First-principles data

CaPd6Al4 (P-6m2) was studied in DFT-r2SCAN, where its calcium 3d density of states at the Fermi energy per eV per calcium atom equals 0.29, its palladium 4d density of states at the Fermi energy per eV per palladium atom equals 0.16 and its aluminum 3p density of states at the Fermi energy per eV per aluminum atom equals 0.33. Within DFT-r2SCAN, AuPt2La2 (P4/mbm, #127) is found to have a color coordinate L* of 72, an a* value of 6, a b* value of -1 and a CIELAB chroma of 6. Within DFT-r2SCAN, AuCaSrSi3 (Fmmm, #69) is found to have an elastic stiffness constant C11 of 198 GPa, an elastic stiffness constant C12 of 22.9 GPa, an elastic stiffness constant C13 of 52.0 GPa, an elastic stiffness constant C22 of 106 GPa, an elastic stiffness constant C23 of 22.2 GPa and an elastic stiffness constant C33 of 198 GPa. YNaCs2Sb2 (Ibam, #72) was studied in r2SCAN+rVV10, where its mean atoms-in-molecules (AIM) charge on Cs equals 0.70 e, its mean atoms-in-molecules (AIM) charge on Na equals 0.79 e, its mean atoms-in-molecules (AIM) charge on Y equals 1.65 e and its mean atoms-in-molecules (AIM) charge on Sb equals -1.92 e.